Calculations on LuHgSn₂ (P4/nmm) with r2SCAN yield a density of 10.59 g/cm³, a mean distance to the nearest neighbour of 3.102 Å, a lattice constant a of 4.385 Å, a lattice constant c of 9.994 Å and a mean distance from the Hg site to its 12 nearest neighbours of 3.187 Å.

With r2SCAN, we obtain for Nb₃Si₂ (P4/mbm) a density of 7.016 g/cm³, a mean distance to the nearest neighbour of 2.536 Å, a lattice constant a of 6.724 Å, a lattice constant c of 3.506 Å and a mean distance from the Si site to its 9 nearest neighbours of 2.627 Å.

Calculations on Pd4Al3Ga3 (Pc) with r2SCAN yield a density of 7.426 g/cm³, a mean distance to the nearest neighbour of 2.525 Å, a lattice constant a of 5.202 Å, a lattice constant b of 8.436 Å, a lattice constant c of 7.295 Å and a β of the conventional cell of 90.04 °.

Calculations on ordered HgSe₀.₁₂₅Te₀.₈₇₅ (Fmm2) with r2SCAN yield a density of 7.688 g/cm³, a mean distance to the nearest neighbour of 2.799 Å, a lattice constant a of 9.234 Å and a mean distance from the Hg site to its 4 nearest neighbours of 2.828 Å.

With r2SCAN, we obtain for Mg₄Pd₃Cu (Pmmm) a density of 6.380 g/cm³ and a mean distance to the nearest neighbour of 2.727 Å.

Calculations on Mo₂Ir₃Zn (P4/mmm) with PBEsol yield a density of 16.21 g/cm³, a mean distance to the nearest neighbour of 2.681 Å, a lattice constant a of 2.776 Å, a lattice constant c of 11.09 Å and a mean distance from the Mo site to its 12 nearest neighbours of 2.734 Å.

Calculations on La6BiSbO6 (Cm) with HSE06 yield a density of 6.742 g/cm³, a mean distance to the nearest neighbour of 2.495 Å, a lattice constant a of 13.88 Å, a lattice constant b of 4.120 Å, a lattice constant c of 12.36 Å and a β of the conventional cell of 118.6 °.

With PBEsol, we obtain for CuNiAl (P3m1) a density of 6.739 g/cm³, a mean distance to the nearest neighbour of 2.475 Å, a lattice constant a of 2.638 Å, a lattice constant c of 12.20 Å and a mean distance from the Cu site to its 12 nearest neighbours of 2.577 Å.

Calculations on In₂Ga₂N₃As (Pm) with r2SCAN yield a density of 5.617 g/cm³, a mean distance to the nearest neighbour of 2.031 Å, a lattice constant b of 3.425 Å, a β of the conventional cell of 109.2 ° and a mean distance from the N site to its 4 nearest neighbours of 2.154 Å.

With r2SCAN, we obtain for Ti₂AlRuN₄ (P6̄m2) a density of 6.066 g/cm³, a mean distance to the nearest neighbour of 2.082 Å, a lattice constant a of 2.880 Å, a lattice constant c of 10.67 Å and a mean distance from the Al site to its 6 nearest neighbours of 2.085 Å.

Calculations on MgSnCSe (Aem2) with r2SCAN yield a density of 4.647 g/cm³, a mean distance to the nearest neighbour of 2.255 Å, a lattice constant a of 7.635 Å, a lattice constant b of 7.569 Å and a lattice constant c of 11.58 Å.

Calculations on zinc-blende SiC with r2SCAN yield a density of 3.221 g/cm³, a mean distance to the nearest neighbour of 1.886 Å, a lattice constant a of 4.356 Å and a shortest distance from Si to another atom of 1.886 Å. In the lab, it shows a density of 3.2 g/cm³ (cubic, 298 K) and a = 4.36 Å (3C, 300 K).

With PBEsol, we obtain for RbUF₆ (R3̄) a density of 5.047 g/cm³, a mean distance to the nearest neighbour of 2.185 Å, a lattice constant a of 7.839 Å, a lattice constant c of 8.114 Å and a mean distance from the Rb site to its 12 nearest neighbours of 3.114 Å.

With rVV10, we obtain for NbTiMoTe₆ (P3m1) a density of 6.729 g/cm³, a mean distance to the nearest neighbour of 2.806 Å, a lattice constant a of 3.718 Å, a lattice constant c of 20.66 Å and a mean distance from the Te site to its 3 nearest neighbours of 2.808 Å.

Calculations on In4P (P-3m1) with PBEsol yield a density of 6.710 g/cm³, a mean distance to the nearest neighbour of 2.851 Å, a lattice constant a of 3.798 Å, a lattice constant c of 9.713 Å and a mean distance from the P site to its 12 nearest neighbours of 3.242 Å.

Calculations on Ba₂SnTiO₆ (Fm3̄m) (-4.5% axial strain in the [110] direction) with HSE06 yield a density of 6.869 g/cm³, a mean distance to the nearest neighbour of 2.122 Å, a shortest distance from Sn to its first shell of neighbours of 2.041 Å, a longest distance from Sn to its first shell of neighbours of 2.099 Å and a mean transverse strain of 1.204 %.